[DFT (r2SCAN)] Y3RhIr2Ga2Sn (Amm2), 193Ir nuclear gamma resonance (NGR) spectrum: Ir IS vs. Ir metal = 1.50 mm/s
[DFT (r2SCAN)] YPt3Sb (I4mm): interband ε2 at 3 eV = 14, interband ε2 at 5 eV = 7.1